Computed values

1. Y5AgZn4 (space group P4/mmm, tetragonal): r²SCAN L* (CIELAB colour) 75, a* coordinate in CIELAB color space -1, CIELAB b* (+ yellow, − blue) 2, colour coordinate C* (CIELAB) 2
2. AgIn5Te8 (space group F-43m, cubic): r2SCAN+rVV10 L* (CIELAB colour) 67, a* coordinate in CIELAB color space 1, CIELAB b* (+ yellow, − blue) -5, colour coordinate C* (CIELAB) 5
3. La2Zn3GaGe4 (space group P-4m2): r²SCAN L* (CIELAB colour) 83, a* coordinate in CIELAB color space -1, CIELAB b* (+ yellow, − blue) 2, colour coordinate C* (CIELAB) 2
4. Zr2InC MAX phase (space group P63/mmc): r²SCAN L* (CIELAB colour) 76, a* coordinate in CIELAB color space -3, CIELAB b* (+ yellow, − blue) 4, colour coordinate C* (CIELAB) 5